{"compound": "amorphous indium gallium zinc oxide with an atomic ratio of In:Ga:Zn = 4:1:1", "system": "In atom (bonded to 6 O at 2.08 to 2.61 Å), quenched structure 7, no defects", "method": "HSE06 on r²SCAN geometries", "remark": "such values missed their lab check, which had only other elements; a learned potential made the glass", "quadrupole coupling constant C_Q of ¹¹⁵In [MHz]": 278}
{"compound": "non-crystalline In-Ga oxide of metal composition In:Ga = 3:1", "system": "In atom (bonded to 4 O at 2.02 to 2.10 Å), quenched structure 7, no defects", "method": "HSE06 on r²SCAN geometries", "remark": "such values missed their lab check, which had only other elements; a learned potential made the glass", "quadrupole coupling constant C_Q of ¹¹⁵In [MHz]": 171}
{"compound": "amorphous In-Zn oxide (In:Zn = 1:2)", "system": "In atom (bonded to 6 O; 3.30 Å from the defect) at an O vacancy holding two H (charge +2; as one H on metal and a hydroxyl; the missing O was bonded to 2 In and 2 Zn; nearest metals Zn at 1.9 Å, In at 2.4 Å, Zn at 2.7 Å, In at 2.7 Å and Zn at 3.1 Å)", "method": "LAK on r²SCAN geometries", "remark": "such values missed their lab check, which had only other elements; a learned potential made the glass", "quadrupole coupling constant C_Q of ¹¹⁵In [MHz]": 174}
{"compound": "non-crystalline In-Ga oxide of metal composition In:Ga = 1:1", "system": "In atom (bonded to 6 O at 2.05 to 2.43 Å) (the higher in coupling of 2 such), quenched structure 7, no defects", "method": "r²SCAN", "remark": "such values missed their lab check, which had only other elements; a learned potential made the glass", "quadrupole coupling constant C_Q of ¹¹⁵In [MHz]": -202, "electric field gradient asymmetry parameter": 0.65}
{"compound": "non-crystalline In-Zn oxide of metal composition In:Zn = 2:1", "system": "In atom (bonded to 5 O; 3.78 Å from the defect) at an O vacancy (charge +2; the missing O was bonded to 1 In and 3 Zn; nearest metals Zn at 1.8 Å, Zn at 2.0 Å, In at 2.7 Å, Zn at 2.7 Å and In at 3.3 Å)", "method": "LAK on r²SCAN geometries", "remark": "such values missed their lab check, which had only other elements; a learned potential made the glass", "quadrupole coupling constant C_Q of ¹¹⁵In [MHz]": -298}
{"compound": "amorphous InGaZnO₄", "system": "In atom (with a share of the trapped electrons; neighbours O at 2.09, 2.15, 2.19 and 2.45 Å; nearest metal Zn at 2.65 Å; 1.82 Å from the defect) at an O vacancy holding one H (charge -1; as H on metal; the missing O was bonded to 2 In, 1 Ga and 1 Zn; nearest metals In at 1.8 Å, Zn at 1.9 Å, Ga at 2.3 Å, In at 2.6 Å and Zn at 3.0 Å)", "method": "HSE06 on r²SCAN geometries", "remark": "such values missed their lab check, which had only other elements; a learned potential made the glass; it may ionize in a larger cell; metals trap two of the electrons, and in HSE06 such forms are almost never as stable as charge +1", "quadrupole coupling constant C_Q of ¹¹⁵In [MHz]": -328, "electric field gradient asymmetry parameter": 0.28}
{"compound": "non-crystalline In-Ga oxide of metal composition In:Ga = 1:5", "system": "In atom (bonded to 6 O; 2.36 Å from the defect) at an O vacancy (charge +2; the missing O was bonded to 1 In and 2 Ga; nearest metals Ga at 2.1 Å, Ga at 2.3 Å, In at 2.4 Å, Ga at 3.1 Å and Ga at 3.2 Å)", "method": "r²SCAN", "remark": "such values missed their lab check, which had only other elements; a learned potential made the glass; includes a lasting rearrangement of the glass", "quadrupole coupling constant C_Q of ¹¹⁵In [MHz]": 288, "electric field gradient asymmetry parameter": 0.50}
{"compound": "amorphous indium gallium zinc oxide with an atomic ratio of In:Ga:Zn = 3:2:1", "system": "In atom (bonded to 5 O at 2.07 to 2.30 Å) (the 2nd highest in coupling of 3 such), quenched structure 3, no defects", "method": "r²SCAN", "remark": "such values missed their lab check, which had only other elements; a learned potential made the glass", "quadrupole coupling constant C_Q of ¹¹⁵In [MHz]": -164, "electric field gradient asymmetry parameter": 0.81}
{"compound": "amorphous In-Ga-Zn oxide (In:Ga:Zn = 2:1:1)", "system": "In atom (bonded to 5 O; 2.82 Å from the defect) at interstitial H (charge -1; as a hydroxyl; nearest metals In at 2.4 Å, Ga at 2.5 Å, In at 2.8 Å, In at 2.8 Å and In at 3.2 Å)", "method": "LAK on r²SCAN geometries", "remark": "such values missed their lab check, which had only other elements; a learned potential made the glass; it may ionize in a larger cell; metals trap two of the electrons, and in HSE06 such forms are almost never as stable as charge +1; includes a lasting rearrangement of the glass", "quadrupole coupling constant C_Q of ¹¹⁵In [MHz]": 80}
{"compound": "non-crystalline In-Zn oxide of metal composition In:Zn = 5:1", "system": "In atom (bonded to 5 O; to 6 O without the defect; 2.06 Å from the defect) at an O vacancy (charge +2; the missing O was bonded to 3 In; nearest metals In at 2.1 Å, In at 2.1 Å, In at 2.7 Å, Zn at 3.0 Å and In at 3.8 Å)", "method": "r²SCAN", "remark": "such values missed their lab check, which had only other elements; a learned potential made the glass", "quadrupole coupling constant C_Q of ¹¹⁵In [MHz]": 237, "electric field gradient asymmetry parameter": 0.87}
{"compound": "amorphous indium gallium zinc oxide with an atomic ratio of In:Ga:Zn = 1:2:1", "system": "In atom (bonded to 5 O at 2.02 to 2.25 Å), quenched structure 6, no defects", "method": "r²SCAN", "remark": "such values missed their lab check, which had only other elements; a learned potential made the glass", "quadrupole coupling constant C_Q of ¹¹⁵In [MHz]": -235, "electric field gradient asymmetry parameter": 0.21}
{"compound": "non-crystalline In-Ga oxide of metal composition In:Ga = 2:1", "system": "In atom (bonded to 6 O; 2.50 Å from the defect) at an O vacancy holding two H (charge +2; as one H on metal and a hydroxyl; the missing O was bonded to 4 In; nearest metals In at 2.1 Å, In at 2.2 Å, In at 2.5 Å, In at 2.6 Å and Ga at 3.6 Å)", "method": "HSE06 on r²SCAN geometries", "remark": "such values missed their lab check, which had only other elements; a learned potential made the glass", "quadrupole coupling constant C_Q of ¹¹⁵In [MHz]": -284}